DFT results

antipolar Pbca-Hf0.5Zr0.5O2 with 12.5% of the host cations replaced by yttrium and 3.12% of the oxygen sites left vacant to compensate (epitaxial constraint: polar phase (111), biaxial strain 0%, orientation of lowest energy for this phase, 1 SQS, Hf14Zr14Y4O62) was studied in r²SCAN (remark: not checked against measurements), where its shortest edge of the pseudocubic cell equals 5.077 Å, its middle edge of the pseudocubic cell equals 5.146 Å and its longest edge of the pseudocubic cell equals 5.250 Å. a single gold adatom on a bare RuO2(110) surface (unreacted adsorbed state) was studied in GGA-PBEsol (remark: the same calculation in r2SCAN+rVV10 missed its lab check; the slab's magnetism may be an artefact), where its binding energy against the free atom (positive if bound) equals 1.88 eV.